1. NaCdP (P63mc), Li substituting for Cd, 1 in 8: GGA-PBEsol substitutional energy -0.05 eV